Simulation summary

Be replacing Ga next to Ti replacing Ga in monoclinic Ga2O3 (net charge 0, at one Ga lattice position having 4 O atoms 1.84 to 1.87 Å away and another having 6 O atoms 1.94 to 2.08 Å away) was studied in DFT (r2SCAN) (remark: such values missed their lab check, which had only other elements), where its Ga 2p XPS binding energy shift from the pristine host (initial-state approximation, one atom 2.6 Å away from the defect center) equals 0.09 eV, its Ga 2p XPS binding energy shift from the pristine host (initial-state approximation, one atom 2.8 Å away from the defect center) equals 0.22 eV, its Ga 2p XPS binding energy shift from the pristine host (initial-state approximation, one atom 3.8 Å away from the defect center) equals 0.18 eV, its Ga 2p XPS binding energy shift from the pristine host (initial-state approximation, one atom 3.9 Å away from the defect center) equals -0.14 eV, its Ga 2p XPS binding energy shift from the pristine host (initial-state approximation, one atom 4.1 Å away from the defect center) equals -0.06 eV and its Ga 2p XPS binding energy shift from the pristine host (initial-state approximation, one atom 4.2 Å away from the defect center) equals 0.16 eV.
Within DFT (r2SCAN), Ru substituting for Al at the Σ3 (111)[1-10] symmetric tilt grain boundary in CsCl-type NiAl (1.76 solute atoms per nm²) (remark: not checked against measurements) is found to have a segregation energy from the same sort of site in bulk NiAl (negative if bound) at the most stable site of -0.62 eV.
Within DFT (PBEsol), wz-AlN:Ca,Zr with 8.33% Ca and 8.33% Zr as percentages of all cation sites (biaxially strained (-1%) (0001) film, single Al40Ca4Zr4N48 SQS, coherent polarization reversal through the layered hexagonal phase) (remark: not checked against measurements) is found to have an energy barrier to polarisation reversal, ΔE_b of 389.4 meV per formula unit, a ΔE(reversed − initial), same dopant site occupancy of 15.8 meV per formula unit and a P_s = ΔP/2 along the c axis of 126.6 μC/cm2.
Within ωB97M-V/C-PCM//B3LYP-D4, Al–N bond cleavage in AlF2(H2O)-NHAl(OH)2(H2O) (a cluster model of AlN) by HCl in aqueous solution (3 extra explicit H2O, [preassociated etchant] = 1 M, via initial coordination of the entering group to the metal) (remark: this method missed its lab check; the change with temperature is unreliable; the metal has fewer neighbors than in many solids, so may react far more easily than its film; the metal may hold too few waters; ωB97M-V's barriers on metals are below measured ones; forms with a further bridge, which can be much lower, were left out) is found to have a common logarithm of the transition-state theory (TST) rate per bond per second with 1 molar pre-associated etchant at 80 °C of 2.6.
Within r²SCAN on HSE06 geometries, W on Hf's site next to Y on Hf's site in monoclinic HfO2 [P21/c] (charge -1, spin 1, about C1 symmetry, nucleus: W with 7 O at 1.99 to 2.19 Å, part of the defect and with the most spin) is found to have a ∫(ρ↑ − ρ↓) dV over the atom's Voronoi cell of 1.458 electrons.
Within RPBE on r²SCAN+rVV10 geometries, ferroelectric orthorhombic (Pca2_1) Hf0.5Zr0.5O2(001) sandwiched between short-circuited Si-terminated CoSi2(001) electrodes (8 cation planes thick, ordered alloy, fluorite-type CoSi2 strained to fit the film, abrupt single-domain model, polarization counted from cubic fluorite, with 1/2 O removed for each outermost cation at its top interface, polarized toward the top interface) (remark: the same calculation in HSE06 missed its lab check; the electrode is strained by up to 5.1%) is found to have a Φ_n (P pointing away from the interface) of 1.33 eV, an electron barrier height for polarization directed toward the interface of 1.16 eV, a hole barrier height for polarization directed away from the interface of 2.80 eV and an E_F − E_V at the interface that the polarisation points towards of 2.97 eV.
Si transport along the coincidence interface of Mo(110) with TiN(111), Ti-terminated (domain-matched at 14:13 surface unit cells, 0.8° twist, TiN carrying strains of 0.2% and -2.7%) was studied in DFT (PBEsol) (remark: the same calculation in r2SCAN missed its lab check; an idealized interface; may depend on the cell's width), where its change in diffusion activation energy from bulk to boundary (direction of lowest activation energy) equals -0.21 eV and its activation energy in the easiest direction minus the bulk value, plus the segregation energy equals -0.61 eV.
isolated Pt adatom on an unsupported 1T-ZrSe2 monolayer was studied in hybrid DFT (HSE06) (remark: the spin is unsure; such sites, shapes and spins missed their lab check), where its N_↑ − N_↓ (q = +2) equals 2 Bohr magnetons.
Within DFT (PBEsol), Sn_6/1T-HfS2 (monolayer) (no reaction with the surface) (remark: the same calculation in r2SCAN+rVV10 missed its lab check) is found to have an E(heaped or upright) − E(flat-lying) of -0.31 eV.
Within LAK ΔSCF on r²SCAN geometries, an In atom (with a share of the trapped electrons; neighbours O at 2.13, 2.24, 2.27 and 2.44 Å; nearest metal In at 2.94 Å; 1.9 Å from the defect) at an O vacancy holding one H (charge -1; as H on metal; the missing O was bonded to 2 In and 1 Ga; nearest metals In at 1.9 Å, In at 1.9 Å, Ga at 1.9 Å, In at 3.3 Å and Ga at 3.5 Å) in amorphous In-Ga oxide (In:Ga = 1:2) (remark: not checked against measurements; a learned potential made the glass; metals trap two of the electrons, and in HSE06 such forms are almost never as stable as charge +1; without the cell's charged background, about 0.2 eV higher per unit of positive charge) is found to have an In 3d core-level binding energy shift relative to the In average in the defect-free film of -0.39 eV.
the dissociation of adsorbed Si3H8 into adsorbed SiH3SiH2SiH2 and H on Ni/Si-terminated NiSi(111) with 6.9 preadsorbed Cl atoms per nm² (supercell area of 1.16 nm²) was studied in rev-vdW-DF2 (remark: not checked against measurements; an adsorbed state may be short-lived; the layer rearranges into a higher form than its reference, and a lower one may exist), where its energy change of the surface reaction, each species adsorbed on its own equals -0.15 eV.
the cyclo[CH2CH2CH2CH2CHCH]* → cyclo[CH2CH2CH2CHCHCH]* + H* step on C54-TiSi2(131) (Si/Ti termination, axes a < b < c) was studied in RPBE//rev-vdW-DF2, where its forward activation barrier from the adsorbed reactant equals 0.64 eV and its energy of the activated complex relative to the reactant in the gas phase equals 0.60 eV.
Si2Cl6* → 2 SiCl3* at the Si-terminated CoSi2(111) surface covered beforehand by 1.8 PF3 per square nanometre (supercell area of 1.12 nm²) was studied in RPBE//rev-vdW-DF2 (remark: a lower path, on which other bonds change too, may exist; only an estimate, as no saddle converged; the reactant is unbound in this method, so this means little), where its forward activation barrier from the adsorbed reactant equals 3.27 eV.
ZrO2:(Ga,V) in the polar Pca2₁ phase, on 9.38% and 9.38% of cation sites respectively (zero pressure, one Zr26Ga3V3O64 SQS) was studied in HSE06 on r²SCAN+rVV10 geometries (remark: not checked against measurements; the polar phase is strongly distorted), where its calculated energy gap (counting any defect levels) equals 3.39 eV.
Within DD-PBE0 on HSE06 geometries, Al replacing Si next to Y replacing Zr in ZrSiO4 [I4_1/amd] (charge -1, spin 1/2, about Cs symmetry, nucleus: Si with 4 O at 1.61 to 1.63 Å, 4.02 Å from the atom with the most spin) (remark: the isotropic part lacks core polarization) is found to have an isotropic HFCC of ²⁹Si of 0.69 MHz and a silicon-29 dipolar hyperfine coupling constant (A∥ − A_iso)/2 of -0.21 MHz.
Ti replacing Si next to O at an interstitial site in 4H-SiC (global-minimum configuration found for each charge state) was studied in hybrid DFT (HSE06) (remark: not checked against measurements), where its relaxation volume ΔV_rel of the 0 charge state equals 14.8 Å3, its slope of the defect formation energy versus biaxial strain in the (001) plane (tensile positive) for charge state 0 equals -245 meV/%, its minimum ∂E_form/∂ε over orientations, uniaxial tension along [100] with lateral relaxation, charge state 0 equals -115 meV/% and its strain sensitivity of the defect formation energy under [100] uniaxial tensile stress, signed maximum over orientations (q = 0) equals -61 meV/%.
One impact of a neutral 25 eV H atom on uncovered amorphous InGaZnO4 surface (θ = 0°, aim point 0.1 Å from the topmost In atom, impact parameters 1.69 Å to O at the top and 0.10 Å to In at 1.2 Å below the top, T = 0 K, at peak force on the projectile) was studied in DFT (r2SCAN) (remark: not checked against measurements; the pseudopotentials make the closest collision's repulsion too high; one trajectory, not a mean; a learned potential made the glass), where its potential energy change ΔE_pot from the resting slab and far-off projectile equals 24.65 eV.
Within scalar-relativistic LDA, the Hf + Tl system (two neutral atoms in free space) (lowest electronic state found, relative to the separated-atom limit) (remark: not checked against measurements; lacks spin-orbit coupling, which matters here) is found to have a pair interaction energy at an interatomic distance of 2 Å of 3.091 eV, a pair interaction energy at an interatomic distance of 2.2 Å of -0.088 eV, a pair interaction energy at an interatomic distance of 2.4 Å of -1.429 eV and a pair interaction energy at an interatomic distance of 2.6 Å of -2.082 eV.
Within ωB97X-D3(BJ), the transition state of the gas-phase reaction Mo((CH3)3CN)2(N(CH3)2)2 + SiH3OH → Mo((CH3)3CN)2(N(CH3)2)(OSiH3) + HN(CH3)2 (singlet path; second reactant: a molecular model of a lone silanol, in its smallest model; surface modeled: silica) is found to have a r_H–N (forming bond) of 1.33 Å and a MBO(H···N) for the bond being formed of 0.37.
A metal with a share of the trapped electrons at interstitial H (charge -1; with two electrons trapped on metals) in amorphous Ga-Zn oxide (Ga:Zn = 1:5) was studied in HSE06 ΔSCF on r²SCAN geometries (remark: not checked against measurements; a learned potential made the glass; some sites may ionize in a larger cell; most sites include a lasting rearrangement of the glass; most sites are probably less stable than at charge +1), where its 1-sigma scatter of the Ga 2p core-electron binding energy shift (ΔCEBE) across 11 sites where the atom concerned is gallium equals 0.29 eV.
Within HSE06 ΔSCF on r²SCAN+rVV10 geometries, an F atom (in C4F4; bonded to C, and to Zr of the surface) of reacted hexafluorobutadiene (split into C4F4 (on O and Zr) and 2 × F (on Zr)) on clean (-111)-oriented monoclinic ZrO2 surface (θ = 0.75 nm⁻²) (remark: not checked against measurements; other products may be lower) is found to have an E_B(F 1s) minus E_B of F bonded to C in gaseous C4F6 (F–C 1.31 Å) of -3.22 eV.
gaseous BMe2(hfac) (name: (hexafluoroacetylacetonato)dimethylborane) was studied in G0W0@ωB97X-D3(BJ)//ωB97X-D3(BJ), where its BE of occupied level 1 (levels counted from the highest, degeneracies grouped) equals 10.1 eV, its BE of occupied level 2 (levels counted from the highest, degeneracies grouped) equals 11.7 eV, its BE of occupied level 3 (levels counted from the highest, degeneracies grouped) equals 12.3 eV, its BE of occupied level 4 (levels counted from the highest, degeneracies grouped) equals 12.3 eV, its BE of occupied level 5 (levels counted from the highest, degeneracies grouped) equals 13.4 eV and its BE of occupied level 6 (levels counted from the highest, degeneracies grouped) equals 13.8 eV.
Within rev-vdW-DF2, AlH(CH3)2* → AlH(CH3)* + CH3* on hfac-precovered (2.2 nm⁻²) Al-terminated θ-CuAl2(001) (1.83 nm² cell, hfac: hexafluoroacetylacetonate) (remark: this method missed its lab check on clean surfaces' barriers; the layer rearranges into a lower form than its reference; counts from the reactant's rearranged layer; the search may have missed a lower arrangement of the layer) is found to have a forward activation barrier from the adsorbed reactant of 0.28 eV.
Co replacing Hf in zircon-type HfSiO4 (charge -3, spin 1, about C2v symmetry, nucleus: Si with 4 O at 1.60 to 1.64 Å, 3.48 Å from the atom with the most spin, mean of 2 alike) was studied in r²SCAN on HSE06 geometries (remark: the isotropic part lacks core polarization), where its isotropic HFCC of ²⁹Si equals -1.83 MHz and its silicon-29 dipolar hyperfine coupling constant (A∥ − A_iso)/2 equals -0.41 MHz.
An O atom (bonded to 3 In and 1 Zn; 3.23 Å from the defect) at an O vacancy with one H 4.2 Å away (charge +1; as H on metal; the missing O was bonded to 3 In and 1 Zn; the metals nearest to the vacant site are In at 2.0 Å, In at 2.3 Å, In at 2.5 Å, Zn at 2.6 Å and Zn at 2.6 Å) in a-InZnO (In:Zn = 1:1) was studied in LAK on r²SCAN geometries (remark: such values missed their lab check; a learned potential made the glass), where its oxygen-17 quadrupolar coupling C_Q equals 2.15 MHz.
The reaction OH* + H* → O* + H2(g) (elimination from an adsorbed fragment; the group's H leaves with the other site's H) at two neighbouring top atoms (In-OH and In-H) on otherwise H-covered InN(0001) (H on three top atoms in four, 1.30 nm² cell) was studied in rev-vdW-DF2//r²SCAN+rVV10 (remark: not checked against measurements; the surface rearranged as it relaxed), where its overall reaction energy, products separated equals 0.90 eV, its energy of reaction to the adsorbed products (desorption not included) equals 0.81 eV and its energy of desorption of the gaseous product equals 0.09 eV.
Within r²SCAN+rVV10, a freestanding ZnO thin film with (0001) orientation and 10 cation layers derived from the wurtzite structure (P63mc) ((2×2) surface cell, OH⁻ on the positive face and H⁺ on the negative face, 2 of each added per 36 Å²) (remark: not checked against measurements) is found to have a ⟨M–O⟩ bond length of 3-coordinated O at the negative polar (P⁻) termination of 1.89 Å, an average Bader charge of 3-fold cation-coordinated oxygen at the negatively polarized surface of -1.25 e, an average bond length of OH coordinated to 3 cations on the negatively polarized surface of 2.05 Å and a mean Bader charge on OH bonded to 3 cations at the negative polar face of -0.65 e.
Within hybrid DFT (HSE06), Cd replacing Ga next to Zn replacing Ga in wurtzite GaN [P6_3mc] (charge -1, spin 1/2, about C1 symmetry, nucleus: Ga with 4 N at 1.92 to 1.95 Å, 1.92 Å from the atom with the most spin) is found to have a ⁶⁹Ga quadrupolar coupling constant C_Q of 5.38 MHz, a quadrupolar asymmetry parameter η_Q of 0.53, a ∫(ρ↑ − ρ↓) dV over the atom's Voronoi cell of -0.004 electrons, a PAW-sphere s spin population of the atom of -0.005 electrons, a p-orbital spin population in the atom's PAW sphere of -0.010 electrons and an integrated d spin density inside the atomic PAW sphere of 0.009 electrons.
Within ωB97X-D3(BJ), gas-phase ligand exchange between RhF6 and Al(C2H5)3 to form Rh(C2H5)F5 and Al(C2H5)2F is found to have a length of the newly formed Al–F bond in the second product of 1.67 Å, a MBO of the newly formed Al–F bond in product 2 of 1.06 and an Al Hirshfeld charge (product 2) of 0.63 e.
Within r²SCAN+rVV10, tetragonal BaTiO3 (001) (space group P4mm) grown on SrO-terminated SrRuO3(001) and capped by SrO-terminated SrVO3(001), in short circuit (17 cation planes thick, ending in TiO2, cubic perovskite SrRuO3 and cubic perovskite SrVO3 strained to fit the film, abrupt single-domain model, polarized away from the top interface, at the interface that the polarization points away from) (remark: not checked against measurements) is found to have a number of contacts from film Ti to electrode O, normalized by interface area of 6.4 per nm², a closest Ti(film)···O(electrode) contact of 2.05 Å, a mean interfacial bond length between film Ti and electrode O of 2.05 Å, a number of contacts from film O to electrode Sr, normalized by interface area of 25.4 per nm², a closest O(film)···Sr(electrode) contact of 2.68 Å and a mean interfacial bond length between film O and electrode Sr of 2.68 Å.
Interstitial Ni (Ni(i)) diffusion in RhSi [Pnma] (cell setting with b < a < c) was studied in DFT (r2SCAN), where its net Bader charge of the Ni atom in the transition state equals -0.40 e, its magnetic moment of Ni at the transition state equals 0 Bohr magnetons, its defect relaxation volume in the saddle-point configuration equals 12.8 Å3, its d_min(Ni-Si) at the TS equals 2.12 Å and its d_min(Ni-Rh) at the TS equals 2.43 Å.
the aqueous cleavage of the Si-C bond of Si(OH)F2-CH3 (a cluster model of a low-k organosilicate) by two HF (3 further explicit waters, etchant at 1 mol/L, its parts already together, associative path) was studied in ωB97M-V/SMD//B3LYP-D4 (remark: this method missed its lab check), where its electronic energy of the reactant complex relative to the isolated reactants equals -23.2 kJ mol⁻¹, its adduct-intermediate electronic energy measured from the reactants at infinite separation equals -30.4 kJ mol⁻¹, its ΔE_el(TS2, Si–C cleavage + 3 H transfers) vs. separated reactants equals 68.5 kJ mol⁻¹ and its electronic energy ΔE of the product complex referenced to the free reactants equals -150.1 kJ mol⁻¹.